At the r²SCAN on HSE06 geometries level, the lutetium–titanium complex (Lu_Hf–Ti_Hf) in m-hafnia (charge +2, spin 3/2, about C1 symmetry, nucleus: O with 1 Ti at 1.83 Å, 1 Lu at 2.27 Å and 1 Hf at 2.32 Å, 2.55 Å from the atom with the most spin) (remark: in a test radical the isotropic part was over 25% off the all-electron value) shows a ¹⁷O Fermi contact term of -14.5 MHz and an electron–nuclear dipolar coupling constant T for ¹⁷O (A∥ = A_iso + 2T) of 6.60 MHz.